Computed values

crystal	symmetry	system	theory	remark	result
bare monoclinic HfO2(-111)	-	ordered monolayer of the amine C10H6F17N (R-NH2 → RNH2*, R = 1H,1H,2H,2H-perfluorodecyl), 3.44 molecules per nm², 3 per cell	BEEF-vdW on rev-vdW-DF2 geometries	not checked against measurements	SAM formation energy per molecule vs the unfunctionalized surface and gas-phase precursor (negative if exothermic) -1.64 eV
β-Ga2O3 (C2/m) with 8.33% Nb occupancy of the Ga sublattice (N_Nb = 3.2×10²¹ cm⁻³)	-	periodic array of neutral dopants, site beside 6 O, at the undoped r2SCAN lattice, site symmetry m, no spin-orbit coupling	LAK on r2SCAN geometries	not checked against measurements; dopant states pin the Fermi level, so the carrier count is an estimate	mean energy of the second-lowest majority-spin Nb d level in the conduction band (above the valence band edge) 4.95 eV; bottom of the second-lowest majority-spin Nb d level in the conduction band (above the valence band edge) 4.83 eV; top of the second-lowest majority-spin Nb d level in the conduction band (above the valence band edge) 5.06 eV; filling of the second-lowest majority-spin Nb d level in the conduction band 0.0 %; share on Nb of the second-lowest majority-spin Nb d level in the conduction band 78 %
InGaZnO4 (amorphous)	-	metal with a share of the trapped electrons at an O vacancy holding one H (charge -1; with two electrons trapped on metals)	r2SCAN ΔSCF	not checked against measurements; a learned potential made the glass; some sites may ionize in a larger cell; some sites aren't minima in HSE06; some sites include a lasting rearrangement of the glass; most sites are probably less stable than at charge +1	1σ width of the Ga 2p core-level shift (CLS) distribution for the 25 sites where that species is Ga 0.27 eV; 1σ width of the In 3d core-level shift (CLS) distribution for the 36 sites where that species is In 0.31 eV
amorphous multicomponent oxide with In, Ga and Zn cations in a mole ratio of 4:1:1	-	In atom (neighbours O at 2.04, 2.07, 2.10, 2.23 and 2.30 Å; nearest metal Ga at 3.26 Å; 2.69 Å from the defect) at interstitial H (charge 0; as H on metal; nearest metals In at 2.2 Å, In at 2.6 Å, Ga at 2.6 Å, In at 2.7 Å and In at 3.0 Å)	LAK on r2SCAN geometries	a learned potential made the glass; the structure isn't a minimum in HSE06; the isotropic part lacks core polarization; this form is never the stable one in HSE06	¹¹⁵In isotropic hyperfine coupling constant -61.4 MHz; A_min(¹¹⁵In) (hyperfine principal value of smallest magnitude) -59.4 MHz; middle eigenvalue of the In-115 hyperfine matrix (ordered by magnitude) -61.3 MHz; principal hyperfine parameter Aii of ¹¹⁵In (largest in magnitude) -63.5 MHz
gas-phase reaction SiMe3Cl + H2O → SiMe2Cl(OH) + CH4	-	-	transition-state theory on CCSD(T)//PBE0-D3(BJ)	not checked against measurements; the barrier from the reactants' complex may be much higher	decadic logarithm of the rate per molecule (s⁻¹) at T = 200 °C with 100 Pa of the co-reactant -18.9; decadic logarithm of the rate per molecule (s⁻¹) at T = 300 °C with 100 Pa of the co-reactant -15.1; decadic logarithm of the rate per molecule (s⁻¹) at T = 400 °C with 100 Pa of the co-reactant -12.5
β-Si3N4	P63/m	C on N's site next to P on Si's site, charge -1, spin 1/2, on the N site with 3 Si at a mean 1.74 Å, about Cs symmetry, nucleus: Si with 4 N at 1.68 to 1.74 Å, 3.0 Å from the atom with the most spin, mean of 2 alike	DD-PBE0 on HSE06 geometries	this charge is never the stable one; the isotropic part lacks core polarization	²⁹Si isotropic hyperfine coupling constant -89.8 MHz; ²⁹Si anisotropic HFCC A_aniso (A∥ = A_iso + 2A_aniso) -6.40 MHz
hexagonal cadmium(II) sulfide (CdS)	P6_3mc, #186	Fe substituting for Cd at the I2 intrinsic stacking fault on (0001), charge +1	r²SCAN	not checked against measurements	dopant segregation energy at the site closest to the fault plane, taken from the side of the polar fault with the lower dopant energy, negative values meaning segregation is favored 0.040 eV; dopant segregation energy at the most favorable site near the fault, taken from the side of the polar fault with the lower dopant energy, negative values meaning segregation is favored 0.010 eV
indium(III) phosphide (InP)	-	boron substituting for indium, in its lowest form at each charge	DD-r2SCAN	-	principal value of the isotropic elastic dipole tensor, P, for q = 0 (positive = expansive) -16.4 eV